compound, symmetry, functional, magnetic moment [μ_B/atom]
Ba5ZnAl5, P-6m2, DFT (r2SCAN), 0.00
Np2SrK3O9, P-3m1, DFT (r2SCAN), 0.00